melt-quenched amorphous Zr0.36Ti0.27Hf0.22La0.15O1.93 | r²SCAN (remark: a learned potential made the glass) | static dielectric constant 22.5